DFT results

Within DFT-r2SCAN, hexagonal Ta2Zn3Ge (#194) is found to have an ε_2 at 0.5 eV excluding the intraband (Drude) term of 35, an ε_2 at 0.75 eV excluding the intraband (Drude) term of 35, an ε_2 at 1 eV excluding the intraband (Drude) term of 38, an ε_2 at 1.25 eV excluding the intraband (Drude) term of 34, an ε_2 at 1.5 eV excluding the intraband (Drude) term of 25 and an ε_2 at 2 eV excluding the intraband (Drude) term of 24. Within DFT-r2SCAN, Hf2Al3Ge2 (C2/m) is found to have a resistivity–mean free path product along the worst axis of 29.1 ×10⁻¹⁶ Ω m². Within r²SCAN+rVV10, rhombohedral BaNi (#166) is found to have a 11 component of the elastic stiffness tensor in Voigt notation of 53.7 GPa, a 12 component of the elastic stiffness tensor in Voigt notation of 21.3 GPa, a 13 component of the elastic stiffness tensor in Voigt notation of 6.3 GPa, a 33 component of the elastic stiffness tensor in Voigt notation of 32.0 GPa, a 44 component of the elastic stiffness tensor in Voigt notation of 0.6 GPa and a 14 component of the elastic stiffness tensor in Voigt notation of 0.5 GPa. orthorhombic RhCuZn4 (#63) was studied in DFT-r2SCAN, where its electric field gradient V_zz at Rh equals 1.69 ×10²¹ V/m², its EFG asymmetry parameter η at the Rh site equals 0.37, its electric field gradient V_zz at Cu equals 2.16 ×10²¹ V/m², its EFG asymmetry parameter η at the Cu site equals 0.11, its abs(C_Q) for Cu equals 11.5 MHz and its highest nuclear quadrupole resonance frequency of copper equals 5.75 MHz. rhombohedral Mg2CdBr6·12H2O (#148) was studied in r²SCAN+rVV10, where its average volume of magnesium atoms by Bader partitioning equals 4.6 Å³, its average volume of cadmium atoms by Bader partitioning equals 17.1 Å³, its average volume of oxygen atoms by Bader partitioning equals 18.2 Å³, its average volume of hydrogen atoms by Bader partitioning equals 2.4 Å³ and its average volume of bromine atoms by Bader partitioning equals 38.1 Å³. Within r²SCAN+U shifted to the HSE06 gap, orthorhombic Cs2VF6 (#63) is found to have a long-wavelength refractive index of 1.56, an electronic contribution to the dielectric constant of 2.42, a refractive index at 589 nm of 1.57, a Δn(λ → ∞) of 0.034, a birefringence value (Δn) at λ = 589 nm of 0.037 and an Abbe coefficient of 56. Within r²SCAN+rVV10, triclinic C15H9F5N2O2SSe (#2) is found to have an average QTAIM charge of C of 0.05 e, an average QTAIM charge of H of 0.10 e, an average QTAIM charge of O of -0.50 e, an average QTAIM charge of N of -0.46 e, an average QTAIM charge of Se of 0.46 e and an average QTAIM charge of S of 3.28 e. Within DFT-HSE06, Li6FeV(CO3)2(PO4)2 (Pm) is found to have a maximum absolute local magnetic moment on Fe (atomic-sphere integration) of 3.45 μ_B and a maximum absolute local magnetic moment on V (atomic-sphere integration) of 2.20 μ_B.